Computed values

Formula; Space group; Functional; Result
rhombohedral Fe5Ni; No. 166; MEAM (force field); lowest zone-centre optic mode frequency (negative when imaginary) 68.64 cm-1
rhombohedral Pb2CGe; No. 160; SevenNet-l3i5 (machine-learned potential); lowest zone-centre optic mode frequency (negative when imaginary) 36.17 cm-1
orthorhombic Pt2In3Al; No. 65; PET-OMat-S (machine-learned potential); lowest zone-centre optic mode frequency (negative when imaginary) 49.96 cm-1
monoclinic CoMoGe2; No. 4; PET-OMat-S (machine-learned potential); lowest zone-centre optic mode frequency (negative when imaginary) 98.93 cm-1
W2MoGeSi5; Cm; GGA-PBEsol; lowest zone-centre optic mode frequency (negative when imaginary) 154.9 cm-1
HfMoC; P3m1; PET-OMat-S (machine-learned potential); lowest zone-centre optic mode frequency (negative when imaginary) 135.4 cm-1
ZrTiGe2Si2; C2; MACE-MPA-0 (machine-learned potential); lowest zone-centre optic mode frequency (negative when imaginary) 110.8 cm-1
Hg2SSe; P3m1; PET-OMAD-S (machine-learned potential); lowest zone-centre optic mode frequency (negative when imaginary) 20.20 cm-1
monoclinic MnFe6; No. 12; SevenNet-0 (machine-learned potential); lowest zone-centre optic mode frequency (negative when imaginary) 88.52 cm-1
tetragonal Sr2MoRuO6; No. 87; MACE-MPA-0 (machine-learned potential); lowest zone-centre optic mode frequency (negative when imaginary) -42.32 cm-1
NiHgAl4; R-3m; MACE-MPA-0 (machine-learned potential); lowest zone-centre optic mode frequency (negative when imaginary) 76.74 cm-1
ScBS3; I-4m2; MACE-MPA-0 (machine-learned potential); lowest zone-centre optic mode frequency (negative when imaginary) 64.63 cm-1
monoclinic Sc3In2N5; No. 12; r2SCAN meta-GGA; lowest zone-centre optic mode frequency (negative when imaginary) 117.5 cm-1
rhombohedral Li2GeWO6; No. 148; GGA-PBE; "lowest zone-centre optic mode frequency (negative when imaginary) -66.31 cm-1; direction-averaged optical dielectric constant 5.373; n_avg (long-wavelength limit, mean over directions) 2.318; optical anisotropy Δn (n_e − n_o) 0.105"
monoclinic W2Mo2S5Te3; No. 8; PET-OMat-S+D3(BJ) (machine-learned potential); lowest zone-centre optic mode frequency (negative when imaginary) 65.73 cm-1
Ta2MoCo; Fm-3m; GGA-PBEsol; lowest zone-centre optic mode frequency (negative when imaginary) 145.7 cm-1